Task: estimate the the Bethe-Salpeter equation (on r2SCAN's bands) result for RbSbBrF3 (space group P-1).
Answer: BSE binding energy of the lowest singlet exciton 1.451 eV, energy of the lowest singlet exciton relative to the lowest triplet 537.4 meV, polarization-maximized oscillator strength of the lowest bright excitonic transition 7.86 per nm³, total oscillator strength of the lowest bright exciton 2.62 per nm³, energy spacing from the lowest singlet exciton (S$_{1}$) to the first nondark one 219 meV and E(first bright exciton) − E(S$_{1}$) 219 meV

Q: What does the Bethe-Salpeter equation (on r2SCAN's bands) give for MgAl$_{2}$GeN$_{4}$ (space group I$\bar{4}$2m)?
A: The BSE binding energy of the lowest singlet exciton is 0.188 eV, the polarization-maximized oscillator strength of the lowest bright excitonic transition is 1.5 per nm³, the total oscillator strength of the lowest bright exciton is 1.00 per nm³, the energy spacing from the lowest singlet exciton (S$_{1}$) to the first nondark one is 0.000 meV and the E(first bright exciton) − E(S$_{1}$) is 0.000 meV.

Q: What does the Bethe-Salpeter equation (on r2SCAN's bands) give for perovskite KMgH$_{3}$?
A: The BSE binding energy of the lowest singlet exciton is 0.765 eV, the energy of the lowest singlet exciton relative to the lowest triplet is 597.3 meV, the polarization-maximized oscillator strength of the lowest bright excitonic transition is 43.0 per nm³, the total oscillator strength of the lowest bright exciton is 43.02 per nm³, the energy spacing from the lowest singlet exciton (S$_{1}$) to the first nondark one is 0.000 meV and the E(first bright exciton) − E(S$_{1}$) is 0.000 meV.

Q: What does the Bethe-Salpeter equation (on r2SCAN's bands) give for MgIn2O4 (space group Imma)?
A: The BSE binding energy of the lowest singlet exciton is 0.220 eV, the energy of the lowest singlet exciton relative to the lowest triplet is 18.0 meV and the energy spacing from the lowest singlet exciton (S$_{1}$) to the first nondark one is 220 meV.

Task: estimate the the Bethe-Salpeter equation (on r2SCAN's bands) result for NbSb3O8 (space group Pc).
Answer: BSE binding energy of the lowest singlet exciton 0.283 eV, energy of the lowest singlet exciton relative to the lowest triplet 33.6 meV, polarization-maximized oscillator strength of the lowest bright excitonic transition 0.4 per nm³, total oscillator strength of the lowest bright exciton 0.14 per nm³, energy spacing from the lowest singlet exciton (S$_{1}$) to the first nondark one 0.000 meV and E(first bright exciton) − E(S$_{1}$) 0.000 meV

Q: What does the Bethe-Salpeter equation (on r2SCAN's bands) give for YTa$_{3}$O$_{9}$ (yttrium tantalum oxide) (space group P2$_{1}$/m)?
A: The BSE binding energy of the lowest singlet exciton is 0.721 eV, the energy of the lowest singlet exciton relative to the lowest triplet is 138.2 meV, the energy spacing from the lowest singlet exciton (S$_{1}$) to the first nondark one is 25 meV and the E(first bright exciton) − E(S$_{1}$) is 55 meV.

Task: estimate the the Bethe-Salpeter equation (on r2SCAN's bands) result for (CH9N6)(C2H3O2N6) (space group P-1).
Answer: BSE binding energy of the lowest singlet exciton 2.941 eV, energy of the lowest singlet exciton relative to the lowest triplet 408.4 meV, polarization-maximized oscillator strength of the lowest bright excitonic transition 8.9 per nm³, total oscillator strength of the lowest bright exciton 2.95 per nm³, energy spacing from the lowest singlet exciton (S$_{1}$) to the first nondark one 1327 meV and E(first bright exciton) − E(S$_{1}$) 1327 meV

Q: What does the Bethe-Salpeter equation (on r2SCAN's bands) give for Cs$_{2}$InH$_{5}$ (cesium indium hydride) (space group P4/mmm)?
A: The BSE binding energy of the lowest singlet exciton is 0.565 eV, the energy of the lowest singlet exciton relative to the lowest triplet is 350.4 meV and the energy spacing from the lowest singlet exciton (S$_{1}$) to the first nondark one is 322 meV.

Q: What does the Bethe-Salpeter equation (on r2SCAN's bands) give for Na$_{2}$SiO$_{3}$ (space group Cmc2$_{1}$)?
A: The BSE binding energy of the lowest singlet exciton is 1.289 eV, the energy of the lowest singlet exciton relative to the lowest triplet is 222.5 meV, the polarization-maximized oscillator strength of the lowest bright excitonic transition is 1.49 per nm³, the total oscillator strength of the lowest bright exciton is 0.50 per nm³, the energy spacing from the lowest singlet exciton (S$_{1}$) to the first nondark one is 0.000 meV and the E(first bright exciton) − E(S$_{1}$) is 0.000 meV.

Task: estimate the the Bethe-Salpeter equation (on r2SCAN's bands) result for SiTeS (space group P21/c).
Answer: BSE binding energy of the lowest singlet exciton 0.340 eV, energy of the lowest singlet exciton relative to the lowest triplet 138.5 meV, polarization-maximized oscillator strength of the lowest bright excitonic transition 0.6 per nm³, total oscillator strength of the lowest bright exciton 0.20 per nm³, energy spacing from the lowest singlet exciton (S$_{1}$) to the first nondark one 45 meV and E(first bright exciton) − E(S$_{1}$) 227 meV

Task: estimate the the Bethe-Salpeter equation (on r2SCAN's bands) result for Hf$_{3}$SnO$_{8}$ (hafnium tin oxide) (space group P1) (gap: G0W0).
Answer: BSE binding energy of the lowest singlet exciton 0.529 eV, E(first bright exciton) − E(S$_{1}$) 121 meV, energy spacing from the lowest singlet exciton (S$_{1}$) to the first nondark one 0.000 meV, total oscillator strength of the lowest bright exciton 0.19 per nm³, polarization-maximized oscillator strength of the lowest bright excitonic transition 0.6 per nm³ and energy of the lowest singlet exciton relative to the lowest triplet 82.3 meV

Task: estimate the the Bethe-Salpeter equation (on r2SCAN's bands) result for ilmenite-type MgSnO$_{3}$ (space group R$\bar{3}$).
Answer: BSE binding energy of the lowest singlet exciton 0.356 eV, energy of the lowest singlet exciton relative to the lowest triplet 54.6 meV, polarization-maximized oscillator strength of the lowest bright excitonic transition 2.1 per nm³, total oscillator strength of the lowest bright exciton 1.43 per nm³, energy spacing from the lowest singlet exciton (S$_{1}$) to the first nondark one 0.000 meV and E(first bright exciton) − E(S$_{1}$) 0.000 meV

Task: estimate the the Bethe-Salpeter equation (on r2SCAN's bands) result for LuCuW$_{2}$O$_{8}$ (lutetium copper tungsten oxide) (space group P2/c).
Answer: BSE binding energy of the lowest singlet exciton 0.424 eV, energy of the lowest singlet exciton relative to the lowest triplet 112.8 meV, polarization-maximized oscillator strength of the lowest bright excitonic transition 1.94 per nm³, total oscillator strength of the lowest bright exciton 0.65 per nm³, energy spacing from the lowest singlet exciton (S$_{1}$) to the first nondark one 54 meV and E(first bright exciton) − E(S$_{1}$) 54 meV

Q: What does the Bethe-Salpeter equation (on r2SCAN's bands) give for Li$_{2}$SrSiO$_{4}$ (space group P3$_{1}$21)?
A: The BSE binding energy of the lowest singlet exciton is 1.077 eV, the energy of the lowest singlet exciton relative to the lowest triplet is 171.0 meV, the polarization-maximized oscillator strength of the lowest bright excitonic transition is 0.264 per nm³, the total oscillator strength of the lowest bright exciton is 0.18 per nm³, the energy spacing from the lowest singlet exciton (S$_{1}$) to the first nondark one is 113 meV and the E(first bright exciton) − E(S$_{1}$) is 221 meV.

Task: estimate the the Bethe-Salpeter equation (on r2SCAN's bands) result for Ca$_{4}$Al$_{6}$O$_{13}$ (calcium aluminum oxide) (space group I$\bar{4}$3m).
Answer: BSE binding energy of the lowest singlet exciton 1.170 eV, energy of the lowest singlet exciton relative to the lowest triplet 247.9 meV, polarization-maximized oscillator strength of the lowest bright excitonic transition 0.82 per nm³, total oscillator strength of the lowest bright exciton 0.82 per nm³, energy spacing from the lowest singlet exciton (S$_{1}$) to the first nondark one 0.000 meV and E(first bright exciton) − E(S$_{1}$) 0.000 meV

Task: estimate the the Bethe-Salpeter equation (on r2SCAN's bands) result for CsCl-type CaO.
Answer: BSE binding energy of the lowest singlet exciton 0.445 eV, energy of the lowest singlet exciton relative to the lowest triplet 11.9 meV, polarization-maximized oscillator strength of the lowest bright excitonic transition 3.0 per nm³, total oscillator strength of the lowest bright exciton 3.04 per nm³, energy spacing from the lowest singlet exciton (S$_{1}$) to the first nondark one 0.000 meV and E(first bright exciton) − E(S$_{1}$) 0.000 meV